Crystal  Symmetry  Functional  Result  experimental value
CaSm₃C  R3m, No. 160  r2SCAN  density ρ 5.52 g/cm3; formation energy with respect to competing phases 41 meV per atom; DOS(EF) 0.42 per eV per atom  -
chlorine trifluoride  Imm2, No. 44  r2SCAN+rVV10  density ρ 2.43 g/cm3; formation energy with respect to competing phases 45 meV per atom; atomization energy per atom 1.68 eV per atom  ClF3 (solid, Pnma): density = 2.53 g/cm³ (153 K)
TlSr₂InCl₆  Amm2, No. 38  r2SCAN+rVV10  density ρ 3.89 g/cm3; atomization energy per atom 3.83 eV per atom  -
LuYO₃  R3̄, No. 148  PBE  density ρ 7.22 g/cm3; formation energy with respect to competing phases 49 meV per atom; atomization energy per atom 7.05 eV per atom  -
LiEuP  P6₃/mmc, No. 194  r2SCAN+rVV10  density ρ 5.18 g/cm3; formation energy with respect to competing phases 5 meV per atom; atomization energy per atom 3.70 eV per atom; DOS(EF) 0.23 per eV per atom  -
CoMnPN₃  Cm, No. 8  r2SCAN+rVV10  density ρ 4.93 g/cm3; formation energy with respect to competing phases 8 meV per atom; atomization energy per atom 4.90 eV per atom  -
Li2FeO3  Cc  PBE+U  density ρ 3.74 g/cm3  -
pyrochlore lutetium hafnate  Fd3̄m, No. 227  r2SCAN  density ρ 9.77 g/cm3; formation energy with respect to competing phases 87 meV per atom; atomization energy per atom 7.51 eV per atom  Lu2Hf2O7 (defect-fluorite, Fm-3m): density = 9.95 g/cm³
Sc3MgFe2Si4  Cm  r2SCAN  density ρ 3.89 g/cm3; formation energy with respect to competing phases 46 meV per atom; atomization energy per atom 4.77 eV per atom; DOS(EF) 0.28 per eV per atom  -
Zr₂Rh₂Sn  P4/mbm, No. 127  r2SCAN  density ρ 9.03 g/cm3; atomization energy per atom 5.93 eV per atom; DOS(EF) 0.45 per eV per atom  -
Mg₃WN₄  P4̄3m, No. 215  r2SCAN  density ρ 3.32 g/cm3; formation energy with respect to competing phases 564 meV per atom; atomization energy per atom 4.54 eV per atom  -
orthorhombic potassium perchlorate  -  r2SCAN+rVV10  density ρ 2.68 g/cm3; formation energy with respect to competing phases 5 meV per atom; atomization energy per atom 3.07 eV per atom  density = 2.5 g/cm³